First-principles data

crystal  space group  system  theory  strain along the (001) plane normal [%]
ZrGeSi2O8  I-4, No. 82  +0.75% biaxial strain in the (001) plane  DFT-PBEsol  -0.931
ThCr2Si2-type BaRu2As2  I4/mmm  -1.5% biaxial strain in the (001) plane  DFT-PBE  2.008
FeZnTe2  P-4m2, No. 115  +3.6% biaxial strain in the (001) plane  rev-vdW-DF2  -3.259
tetragonal perovskite monostrontium ruthenate  I4/mcm, No. 140  +1.6% biaxial strain in the (001) plane  DFT-PBEsol  -1.379
InGaBi2  P4/mmm  +4.5% biaxial strain in the (001) plane  DFT-PBE  -4.156
ordered Hf0.5Zr0.5O2  P-4m2, No. 115  +1% biaxial strain in the (001) plane  DFT-PBE  -0.387
layered perovskite SRO214  I4/mmm, No. 139  -1.5% biaxial strain in the (001) plane  DFT-PBEsol  0.877
YBaCuFeO5  P4mm, No. 99  -2.4% biaxial strain in the (001) plane  DFT-PBEsol  3.348